Calculated properties

* Al₃MoTi₄ in Cm, No. 8, neutral Ti vacancy (V_Ti) (next to 2 Al, 2 Mo and 8 Ti), 32-atom supercell, elemental reference states: PBEsol energy of formation 2.63 eV
* Hf4NbN5 in I4/m, neutral Hf vacancy, 30-atom cell, from the pure elements: r2SCAN+SOC (remark: doubtful: it includes the strain energy of another functional's geometry) energy of formation 1.65 eV
* Al₆CoNi₃Ru₂ in P3m1, No. 156, neutral Ni vacancy (V_Ni) (site 1 of 3), 36-atom supercell, elemental reference states: PBEsol energy of formation 0.87 eV
* Ag₂GePd₆ in P-62m, No. 189, neutral Ag vacancy (V_Ag), 27-atom supercell, elemental reference states: PET-OMat-S (machine-learned potential) energy of formation 1.21 eV